Crystal & Case & Method & Remark & Result \\
\hline
Al(C2H5)3 adsorbate on the Al termination of θ-CuAl2(001) with an existing chlorine adlayer of 8.2 atoms nm⁻² & 1.46 nm² cell & RPBE//rev-vdW-DF2 & the same calculation in rev-vdW-DF2 missed its lab check on clean surfaces; the surface itself rearranges & binding energy to the surface (negative if bound) 0.33 eV \\
BF3 on the (211) surface of iridium & - & r2SCAN+rVV10//rev-vdW-DF2 & the same calculation in rev-vdW-DF2 missed its lab check & binding energy to the surface (negative if bound) -0.37 eV; formation energy relative to HF(g), BH3(g) and H2(g) -4.67 eV \\
HF adsorbate on the clean (111) surface of platinum & coverage 0.94 per nm², intact & rev-vdW-DF2 & the same calculation in r2SCAN+rVV10 missed its lab check & ΔE_ads (negative means binding) -0.17 eV \\
Pt(MeCp)Me3 adsorbed on AlN(0001), with NH2 on three in four of the top Al atoms and NH3 on the rest & coverage 1.00 per nm², intact & HSE06-D3//r2SCAN+rVV10 & not checked against measurements; the slab has an unscreened polarization field & ΔE_ads (negative means binding) -0.68 eV \\
1,2,4-triazole adsorbed on β-Si3N4(0001) with 6.0 NH2 and 6.0 NH per nm² & coverage 0.67 per nm², intact & ωB97M-V//r2SCAN+rVV10 & not checked against measurements & ΔE_ads (negative means binding) -0.69 eV \\
BF3 adsorbed on α-cristobalite SiO2(101) with a mixed termination of 2.4 trimethylsiloxy and 2.4 OH nm⁻² & coverage 0.61 per nm², intact & ωB97M-V//r2SCAN+rVV10 & not checked against measurements; distant slab atoms move, so it may depend on the cell's size; one of several forms of this termination & ΔE_ads (negative means binding) -0.60 eV \\
SiHF3 on the (0001) surface of ruthenium & - & rev-vdW-DF2 & this method missed its lab check & binding energy to the surface (negative if bound) -0.21 eV; formation energy relative to HF(g), SiH4(g) and H2(g) -4.12 eV \\
surface-bound SiCl3N(C(CH3)(NCH(CH3)2))(CH(CH3)2) on the Si-terminated (111) facet of NiSi2 & - & rev-vdW-DF2 & this method missed its lab check; a lower, chelated state may have been missed & binding energy to the surface (negative if bound) -0.35 eV; E_f vs. CH4(g), NH3(g), SiH4(g), HCl(g) and H2(g) 3.37 eV \\
CH3CH(CH3)CH(CH3)CH3/RuAl(100) (Al-terminated) & - & r2SCAN+rVV10//rev-vdW-DF2 & the same calculation in rev-vdW-DF2 missed its lab check & binding energy to the surface (negative if bound) -0.51 eV; formation energy ΔEf with respect to gaseous CH4 and H2 3.08 eV \\
SiCl2 adsorbed on Si-terminated MnP-type RhSi(011) (axes b < a < c) & - & r2SCAN+rVV10//rev-vdW-DF2 & the same calculation in rev-vdW-DF2 missed its lab check & binding energy to the surface (negative if bound) -3.11 eV; formation energy relative to HCl(g), SiH4(g) and H2(g) -3.02 eV \\
Co(Me-amd)2 adsorbed on Co(0001) & Me-amd: N,N'-dimethylacetamidinate & r2SCAN+rVV10//rev-vdW-DF2 & the same calculation in rev-vdW-DF2 missed its lab check; its magnetic state may differ from rev-vdW-DF2's; may be bound too weakly, as this method favours another spin & binding energy to the surface (negative if bound) -3.56 eV; formation energy w.r.t. Co(s) + CH4(g) + NH3(g) + H2(g) 8.28 eV \\
NH3 on (110)-oriented tetragonal MoSi2 with a mixed Mo/Si terminating layer & - & rev-vdW-DF2 & this method missed its lab check & binding energy to the surface (negative if bound) -1.20 eV \\